{"formula": "Pb2ScBiO6", "sg": "Fm-3m", "xc": "DFT (LDA)", "volume per atom [Å3/atom]": 13.6}
{"formula": "ordered InAs0.25P0.25Sb0.5", "sg": "No. 82", "xc": "HSE12s", "theoretical bandgap [eV]": 0.54}
{"formula": "Hf2VSe4Te2", "sg": "No. 12", "case": "3 GPa", "xc": "PBEsol+DMFT", "long-time d-shell moment in the paramagnet (maximum over sites) [μB]": 1.716, "maximum equal-time d-shell moment [μB]": 2.314, "quasi-particle mass in units of the bare band mass": 2.442}
{"formula": "Zr2TiCrS8", "sg": "No. 164", "xc": "rev-vdW-DF2", "density [g cm⁻³]": 3.721, "mean nearest-neighbour distance [Å]": 2.480, "unit-cell edge length a [Å]": 3.525, "c-axis length [Å]": 22.34, "mean bond length between the Cr site and its 6 nearest neighbours [Å]": 2.385}
{"formula": "SrCaSi4O10", "sg": "P1", "xc": "MACE-MPA-0 (machine-learned potential)", "remark": "doubtful", "bulk modulus [GPa]": 167}
{"formula": "NbAu5", "sg": "No. 65", "case": "biaxially strained by +2% in the (001) plane", "xc": "DFT-r2SCAN", "theoretical bandgap [eV]": 0.00}
{"formula": "Ta2NbVO10", "sg": "No. 8", "xc": "DFT-PBEsol", "formation energy from the elements [eV atom⁻¹]": -2.69}
{"formula": "Au2AgSb", "sg": "No. 123", "xc": "DFT-r2SCAN", "density [g cm⁻³]": 13.23, "mean nearest-neighbour distance [Å]": 2.863, "unit-cell edge length a [Å]": 3.666, "c-axis length [Å]": 5.823, "mean bond length between the Ag site and its 8 nearest neighbours [Å]": 2.940}
{"formula": "Hf2WS2Se4", "sg": "No. 156", "case": "under uniaxial strain of +2.4% in the [1-100] direction, other dimensions fixed", "xc": "rev-vdW-DF2", "strain energy [meV per atom]": 5.337, "tension-positive uniaxial stress [GPa]": 3.224}
{"formula": "Ca4CdSn2", "sg": "No. 166", "xc": "DFT-HSE06", "theoretical bandgap [eV]": 0.00}
{"formula": "Rb2SBr4", "sg": "No. 139", "xc": "PBEsol0", "theoretical minimum direct band gap [eV]": 3.885}
{"formula": "IrMoO5", "sg": "No. 38", "case": "4 GPa", "xc": "DFT-r2SCAN", "unit-cell edge length a [Å]": 3.744, "cell parameter along the b axis [Å]": 3.896, "c-axis length [Å]": 12.30, "density [g cm⁻³]": 6.812, "mean nearest-neighbour distance [Å]": 1.875, "smallest first-neighbour distance of oxygen [Å]": 1.763}
{"formula": "ordered In0.5Ga0.25Al0.25N", "sg": "No. 38", "case": "uniaxial strain ε = +1% along [100]", "xc": "DFT-PBEsol", "onset energy of strong light absorption (abs. coeff. 10/μm) [eV]": 2.467, "reflectance (589 nm) [%]": 21.42, "real refractive index (589 nm)": 2.662, "extinction coefficient at 589 nm": 0.374, "real refractive index (193 nm)": 2.273, "extinction coefficient at 193 nm": 1.535}
{"formula": "Sr3N2", "sg": "R-3c", "xc": "DFT-PBEsol", "elastic stiffness coefficient c33 [GPa]": 88.49, "elastic stiffness coefficient c44 [GPa]": 25.28, "Poisson's ratio (Voigt–Reuss–Hill average)": 0.303, "isotropic aggregate V_P [km s⁻¹]": 4.627, "polycrystalline transverse sound velocity [km s⁻¹]": 2.458, "elastic Debye temperature θ_D [K]": 291.4}
{"formula": "AlTeS", "sg": "No. 14", "xc": "BEEF-vdW", "theoretical bandgap [eV]": 0.00}
{"formula": "strontium hexaboride (SrB6)", "sg": "No. 221", "case": "uniaxial strain ε = -2.25% along [110]", "xc": "AM05", "volume per atom [Å3/atom]": 10.3}